Computed values

B2 nickel monoaluminide
functional: LAK
density of states within about 0.4 eV of the Fermi energy: 0.457 states/eV per atom

InRhTiMg in F-43m
functional: r2SCAN meta-GGA
lowest ω<sub>opt</sub>(Γ) (< 0 if imaginary): 154.4 cm^-1
lattice thermal conductivity (κ<sub>xx</sub> + κ<sub>yy</sub> + κ<sub>zz</sub>)/3 at 300 K: 4.845 W/(m·K)
isotropic average of the lattice thermal conductivity tensor at 300 K in the absence of isotopic disorder: 4.871 W/(m·K)

Cu<sub>2</sub>BeGeTeSe<sub>3</sub> in P1
functional: DFT (PBEsol)
V/N: 21.1 A^3/atom

Sr2AuCu in Fm-3m
functional: SevenNet-l3i5 (machine-learned potential)
G<sub>VRH</sub>: 12.65 GPa
Young's modulus E in the Hill approximation: 33.52 GPa
stiffness matrix element C11: 53.57 GPa
stiffness matrix element C12: 20.92 GPa
stiffness matrix element C44: 10.66 GPa
polycrystalline Poisson's ratio ν (Hill average): 0.324

SrMg5Bi4 in P-3m1
functional: HLE17
harmonic mean of the directional hole effective masses: 0.108 m_0

AlPS<sub>2</sub>TeSe in P1
functional: DFT (PBEsol)
calculated lowest direct band-gap energy E<sub>dir</sub>: 1.382 eV

TiZr2S2Se4 in C2/m, +1.5% biaxial strain in the (010) plane
functional: GFN1-xTB (tight binding)
remark: doubtful: it relaxed to a cell whose proportions differ from the given one's by over 8%; without LO-TO splitting
highest-frequency Γ mode without LO–TO splitting: 288 cm^-1

TlBaO<sub>6</sub>I in P312
functional: DFT-LDA
remark: doubtful: it includes the strain energy of another functional's geometry
E<sub>f</sub>: -1.52 eV per atom

AgLaO<sub>2</sub> in P6<sub>3</sub>/mmc
functional: PET-MAD-S 1.6+D3(BJ) (machine-learned potential)
V/N: 19.1 A^3/atom

V3Te2 in I4/mmm
functional: r²SCAN+rVV10
theoretical density: 7.051 g/cm^3
mean distance to the closest neighbouring atom: 2.666 Å
lattice constant a: 3.281 Å
unit cell dimension c: 17.85 Å
average nearest-neighbor distance at the 5-coordinate Te site: 2.770 Å

δ-SnAu, -0.5% [11-20] uniaxial strain
functional: DFT-LDA
density of states within about 0.2 eV of the Fermi energy: 0.327 states/eV per atom
⟨v<sub>F</sub>⟩: 11.44 10⁵ m/s

Mg2HgZn2Te5 in R3m
functional: HSE06 hybrid DFT
calculated electronic band gap: 1.43 eV

Zn<sub>2</sub>NaKSb<sub>2</sub> in P-3m1
functional: PBE0-1/3
calculated lowest direct band-gap energy E<sub>dir</sub>: 2.622 eV

Ti<sub>3</sub>S<sub>2</sub>Se<sub>4</sub> in P-3m1
functional: rev-vdW-DF2
V/N: 20.4 A^3/atom

IrPd<sub>7</sub> in Fm-3m
functional: r2SCAN meta-GGA
V/N: 14.8 A^3/atom

KH<sub>2</sub>N in Cm
functional: PET-OMat-S (machine-learned potential)
frequency of the highest optical mode at Γ in the computed cell: 3361 cm^-1